{"compound": "neutral complex [Pt(C3H2O4)(OH)2(H2O)2] in water", "system": "octahedral, singlet, ligand bound by 2 carboxyl O; ligand, in any protonation state: malonate", "method": "B3LYP-D4/C-PCM with 12 explicit outer waters", "mean bond length from Pt to the ligand's carboxyl O [Å]": 2.008, "mean bond length from Pt to hydroxide [Å]": 1.989, "mean bond length from Pt to water [Å]": 2.048, "number of hydrogen bonds donated to the outer waters": 5, "number of hydrogen bonds accepted from the outer waters": 5}